Compound	Space group	Case	Theory	Remark	Result
an extra Sn atom in phosphosilicate glass with one P to eight Si	-	charge +1, Fermi level at mid-gap, mean over cells' lowest sites	r²SCAN	not checked against measurements; the glass is a bond-switching model	dissolution energy relative to bulk Sn 1.91 eV; solution energy relative to a free Sn atom -1.22 eV
a-In-Zn-O (cation ratio In:Zn = 2:1)	-	O atom (bonded to 3 In and 1 Zn at 2.05 to 2.26 Å), sample 7, generated by quenching, no defect introduced	r2SCAN with semicore states	such values missed their lab check; a learned potential made the glass	NQCC C_Q for ¹⁷O 3.52 MHz
amorphous In-Ga-Zn oxide (In:Ga:Zn = 10:1:1)	-	O atom (neighbours In at 2.13 Å (which has 5 O), In at 2.14 Å (5 O), In at 2.29 Å (5 O), In at 2.29 Å (5 O); 2.79 Å from the defect) at an O vacancy (charge +2; the missing O was bonded to 3 In and 1 Zn; nearest metals In at 2.0 Å, Zn at 2.2 Å, In at 2.2 Å, In at 2.9 Å and Zn at 3.1 Å), 1 eV broadening, energy scale calibrated to ZnO's measured peak	r2SCAN with a full core hole	not checked against measurements; a learned potential made the glass; includes a lasting rearrangement of the glass	oxygen K-edge photoabsorption cross section at peak 1 of 2 1.18 Mb; σ_peak (O K-edge, 2nd of 2 peaks) 0.81 Mb
near-interface Si vacancy, SiO2 on the polar faces of 4H SiC, model no. 4	-	in 4H-SiC at a depth of 1.3 Å from its C-face (000-1) interface with SiO2 (no. 2), 4 C in the site's first shell	r²SCAN	one site in one model; shallow levels aren't counted; the defect moves or rebonds away from this site; includes a wider rearrangement of the stack	trap charge state in equilibrium with EF at Ev of 4H-SiC 2 e; equilibrium charge state at EF = EC in 4H-SiC -1 e
gallium mononitride (GaN)	-	Be–Cd defect pair (Be_i–Cd_Ga), charge-state-specific ground-state geometry	DD-r2SCAN	not checked against measurements	relaxation volume at charge +1, Fermi level at the top of the valence band 14.2 Å³; defect relaxation volume in charge state +1 at EF = E_CBM 20.2 Å³; dE_f/dε_∥ ((001) biaxial strain, tension positive, charge state +1, EF = E_VBM) -263 meV/%; minimum ∂E_form/∂ε over orientations, uniaxial tension along [100] with lateral relaxation, charge state +1, Fermi level at Ev -100 meV/%; strain coefficient of the formation energy (tension positive) for uniaxial loading along [100] with free lateral relaxation, most positive over orientations, charge +1, Fermi level at EV -65 meV/%
the first intermediate in the aqueous oxidation of the Si-H bond of SiF3-H by H2O2 with F⁻	-	3 further explicit waters, etchant at 1 mol/L, its parts already together, multistep oxidation; at this point: adduct	ωB97M-V/SMD//B3LYP-D4	-	Si-H WBO (bond to leaving group) 0.83; IAO-derived charge of the silicon center 1.79 e; IAO partial charge of the leaving hydrogen atom -0.25 e; Wiberg index of the Si–O bond just formed 0.59
α-cristobalite SiO2(101) with 4.9 single silanols per nm²	-	C atom (in C6H18N3Zr; bonded to 2 H, N and C; one of 2 alike) of the adsorbed product of the step O-Zr(NEtMe)3* + NH3 → O-Zr(NH2)(NEtMe)2* + HNEtMe (earlier: Zr(NEtMe)4 binds at O-H and loses NEtMe as HNEtMe), coverage 0.61 per nm²	r2SCAN+rVV10	the product may have lower forms	C-H bond distance 1.10 Å; C-N bond distance 1.46 Å; r(C-C) 1.53 Å; vertical position with respect to the top non-H surface atom prior to adsorption 2.2 Å
(001)-oriented polar orthorhombic Hf0.5Zr0.5O2 (space group Pca2_1) between short-circuited (110)-oriented molybdenum electrodes	-	film 8 cation planes thick, ordered alloying, bcc Mo at the film's in-plane lattice constant, sharp monodomain, cubic fluorite reference for P, P oriented bottom to top, one H interstitial between cation planes 6 and 7 (bottom-up count), one per 79 Å², neutral supercell, planes counted from the interface at the tail of the polarization	r2SCAN+rVV10	not checked against measurements	layer-averaged cation Bader charge (cation layer 1) 2.44 e; layer-averaged cation Bader charge (cation layer 2) 2.67 e; layer-averaged cation Bader charge (cation layer 3) 2.67 e; layer-averaged cation Bader charge (cation layer 4) 2.67 e; layer-averaged cation Bader charge (cation layer 5) 2.67 e; layer-averaged cation Bader charge (cation layer 6) 2.67 e
a-InGaZnO (In:Ga:Zn = 3:2:1)	-	Ga atom (bonded to 4 O and 1 H; to 4 O without the defect; 1.97 Å from the defect) at interstitial H (charge -1; as H on metal; nearest metals In at 1.8 Å, Ga at 2.0 Å, Zn at 2.0 Å, Ga at 2.8 Å and Ga at 3.1 Å)	HSE06 on r2SCAN geometries	such values missed their lab check; a learned potential made the glass; usually not the lowest form at this charge	⁷¹Ga C_Q 15.2 MHz
decomposition of surface-bound CH3OH to surface-bound CH3O and H on Mo(321) with 6.3 coadsorbed I atoms per nm²	-	A = 1.11 nm²	r2SCAN+rVV10//rev-vdW-DF2	the same calculation in rev-vdW-DF2 missed its lab check on clean surfaces' barriers; the layer rearranges into a higher form than its reference, and a lower one may exist	activation energy (Ea) relative to the adsorbed reactant state 0.44 eV; ETS − E(separately adsorbed products) 1.84 eV; ETS(covered) − ETS(clean), both relative to the gas phase 0.41 eV
silicon-doped wurtzite Al0.75Sc0.25N (6.25% of the cation sites) with 2.08% compensating cation vacancies	-	(0001) film, biaxial strain ε = +1%, one Al32Sc12Si3N48 quasirandom cell, lowest-lying unconstrained +P to −P path found, 48 f.u.	HSE06 on r2SCAN+rVV10 geometries	-	computed energy band gap (at the transition state) 4.1 eV
Sn4Ni3	C2/m, #12	Ni3Sn4-type structure, axes b < c < a, β = 105°, in shear on (010) along [001], other stresses relaxed	PBEsol	-	τ_true at shear strain γ = 1.4% 0.82 GPa; τ_true at shear strain γ = 3.5% 2.04 GPa; τ_true at shear strain γ = 7% 3.95 GPa; τ_true at shear strain γ = 10.5% 5.66 GPa; τ_true at shear strain γ = 14% 7.03 GPa; τ_true at shear strain γ = 17.5% 7.90 GPa
hexagonal La2O3	P-3m1	Si on La's site next to interstitial H, charge -2, C1 symmetry, local vibrational mode: the 5th highest of 5, mainly a stretch of O-Si	r²SCAN	its lab check passed, but had no case like this; the structure may be metastable in r2SCAN	harmonic vibrational wavenumber 673 cm^-1; wavenumber ν̃ in the harmonic approximation (Si-30 replacing Si-28 on the defect's Si site) 665 cm^-1; ω_harm (¹⁶O→¹⁸O, one O at 1.72 Å from defect Si) 653 cm^-1
non-crystalline Ru48Al12C40	-	quenched from the liquid, stationary atoms	r2SCAN + Kubo-Greenwood on PBEsol geometries	this method missed its lab check on glasses; some light atoms bonded to each other; a learned potential made the glass	residual electrical resistivity 258 micro-ohm cm
first transition state in the aqueous cleavage of the Si-As bond of SiF3-AsH2 (a cluster model of arsenic-doped silicon) by HF	-	3 further explicit waters, etchant at 1 mol/L, associative path; at this point: Si-F forms and H transfer	B3LYP-D4/C-PCM	-	Si(central)–As(leaving) bond length 2.345 Å; imaginary frequency magnitude 140 cm^-1; incipient Si–F bond length 2.430 Å; entering group–reaction centre–leaving group angle 78 °
polar orthorhombic (Pca21) HfO2 with Gd on 12.5% of the cation sites, Si on 6.25% of the cation sites and compensating vacancies on 3.12% of the O sites	-	stress-free, one quasi-random Hf26Gd4Si2O62 cell, lowest unconstrained path found for polarization reversal in 32 formula units	LDA	not checked against measurements; the polar phase is strongly distorted; the path passes a structure below both polar states	ferroelectric switching barrier 22.7 meV per formula unit
bare W(110)	-	surface W atom (bonded to 10 W, and to Ti of the adsorbate; level with the adsorbate-free surface's top heavy atom; one of 2 alike) beside the adsorbed product of the step Ti(NMe2)3* → Ti(NMe2)2* + NMe2* (earlier: Ti(NMe2)4 dissociates at its bond to NMe2), coverage 0.88 per nm²	r2SCAN on r2SCAN+rVV10 geometries	the product may have lower forms	ground-state partial charge on W from Bader analysis -0.28 e; atoms-in-molecules (AIM) charge on W with the core vacancy present and its charge counted -0.90 e; initial-state ΔBE(W 4f7/2) range across like atoms (max − min) 0.11 eV
clean Ru(0001) surface	-	band of the rock of CH3 bonded to Ru and Si (the 3rd highest in wavenumber of 3 such; 2 modes per cell) at the reacting site before the step SiMe3* → SiMe2* + Me* (earlier: SiMe3(NMe2) dissociates at its bond to NMe2), simulation cell of 1.0 nm²	rev-vdW-DF2	such values missed their lab check in r2SCAN+rVV10	intensity-weighted band center in the harmonic approximation 683 cm^-1
rutile TiO2 with 2 La for Ti and 2 interstitial Li in 8 formula units	-	lowest arrangement found, stress-free, space group P1, the ideal rutile cell's axes a ≤ b	LDA	not checked against measurements; the rutile cell is partly reconstructed; another form of the cell is lower in this method; undoped rutile TiO2 comes out much too soft; includes local shifts around the defects	average polar displacement of Ti along a 0.026 Å; average Ti polar off-centering along b 0.024 Å; average polar displacement of Ti along c 0.218 Å; ionic polarization calculated from formal charges 24.1 μC cm⁻²
ordered In0.5Al0.5P	P-4m2, #115	Na incorporated on the In sublattice	DD-RSH-CAM	-	E(−1/−2) - E_VBM 0.96 eV; E_CBM - E(−1/−2) 1.41 eV
4H-carborundum	-	B–B defect pair (B_Si–B_C), 4H stacking, q = 0, on lattice sites C (4 × Si, d = 1.89 Å) and Si (4 × C, d = 1.89–1.90 Å)	r²SCAN	-	average Bader charge of 3 C atoms 4.0 Å from the defect center -2.69 e
amorphous Ga-Zn oxide (Ga:Zn = 1:5)	-	Zn atom (bonded to 4 O at 1.91 to 2.30 Å), defect-free, quenched sample 7	r2SCAN with semicore states	such values missed their lab check; a learned potential made the glass	C_Q(⁶⁷Zn) 28.1 MHz
gaseous RuO(CH3)Cp(CO)	-	-	ωB97M-V//ωB97X-D3(BJ)	the singlet is spin-contaminated, so the true gap may be twice this	E(singlet) − E(triplet) 11.0 kJ mol⁻¹
the reaction Rh(acac)3* → Rh(CH3C(O)CHC(CH2)O)(acac)2* + H* on Rh(111) precovered with 11.4 Al per nm²	-	1.57 nm² cell, acac: acetylacetonate	harmonic transition-state theory on optB88-vdW//rev-vdW-DF2	the same calculation in rev-vdW-DF2 missed its lab check on clean surfaces' barriers; the layer has a lower arrangement that the search missed; the surface itself rearranges; the search may have missed a lower arrangement of the layer; may be too fast, as any rise to the separated fragments isn't counted	log10 of the probability of reaction per surface impingement from the gas at 300 °C 0.0
magnesium aluminium oxide spinel	Fd-3m, #227	Ru incorporated on the Al sublattice	r2SCAN with HSE06 band edges	less sure for a partly filled d or f shell; the host's gap may be too narrow	E(+2/+1) - E_VBM 1.58 eV; E_CBM - E(+2/+1) 5.60 eV; E(+1/0) - E_VBM 3.01 eV; donor ionization energy (+1/0) 4.17 eV; acceptor ionization energy (0/−1) 4.53 eV; E_CBM - E(0/−1) 2.66 eV
AlH(CH3)2 adsorbed on the mixed aluminum/cobalt-terminated (110) face of CoAl already covered with 6.6 chlorine atoms per square nanometer	-	A = 0.91 nm²	rev-vdW-DF2	-	minimum bond length from adsorbed-species aluminum to surface cobalt 2.74 Å; shortest Al_ads–Al_surf distance 3.12 Å; minimum bond length from adsorbed-species hydrogen to surface cobalt 1.54 Å; Al-C bond length of the adsorbed species 1.97 Å; Al-H bond length of the adsorbed species 1.86 Å
otherwise hydrogen-terminated Si(110) surface	-	band of the bend of SiH bonded to Ge and two Si (2 modes per cell) beside the reacting site before the step AsH3(g) → AsH2* + H* (at two bonded surface atoms (bare Ge and bare Ge)), simulation cell of 1.3 nm²	r2SCAN+rVV10	-	harmonic vibrational frequency of the band's lowest mode 609 cm^-1; ω_harm (highest mode of the band) 642 cm^-1
five-coordinate site of GaF3(01-12)	-	reaction Ga* + 3 F* + CF3COOH(g) → Ga vacancy + GaF2(CF3COO)(g) + HF(g) at a top Ga atom (originally bonded to 5 F), cell area 2.01 nm²	r2SCAN+rVV10	this method missed its lab check on which materials etch	overall reaction energy per removed atom 4.41 eV
Co solute atom at a CSL interface of Mo(110) and Ru(0001)	-	solute replacing Mo at its most open site, area per solute 1.05 nm², 15:16 surface unit-cell matching, misorientation 24.7°, Ru ε = 3% / 0.9%	r²SCAN	not checked against measurements; an idealized interface, with no sites tried inside the Ru	solute segregation energy, referenced to a substitutional site in bulk Mo (negative values favour segregation) -0.29 eV
F diffusion into the Al-terminated θ-CuAl2(001) surface	-	F coverage 9.6 nm⁻² (7 per cell), least strongly bound atom, lowest-energy subsurface site at depth ≤ 2.15 Å → lowest-energy site at depth 2.15–5 Å, others stay on the surface	RPBE + harmonic transition-state theory on rescaled rev-vdW-DF2 geometries and vibrations	not checked against measurements; the layer reconstructs the surface, and other reconstructions may be lower; a whole plane shifted sideways, so it may depend on the slab's size; metastable, as a structure with a displaced host atom lies lower; a lower minimum on the outer side makes the barrier from there higher; the saddle leads to a state with a displaced host atom	log₁₀(k/s⁻¹) at 200 °C 6.4; log₁₀(k/s⁻¹) at 300 °C 7.5; log₁₀(k/s⁻¹) at 400 °C 8.3
initial intermediate formed as H3PO4 with H3O⁺ breaks the Si-N bond of the silicon nitride model cluster Si(NH2)2(OH)-N(SiH3)2 in aqueous solution	-	3 further explicit waters, etchant at 1 mol/L, its parts already together, associative path; at this point: adduct	B3LYP-D4/C-PCM	-	Si(central)–N(leaving) bond length 1.749 Å
antiparallel bilayer CdI2 sliding from AbC AcB to AbC BaC stacking	-	stacking order: bottom → top, anions: uppercase	LDA	the same calculation in r2SCAN+rVV10 missed its lab check	Frenkel–Kontorova width of a shear-type domain wall 2.83 nm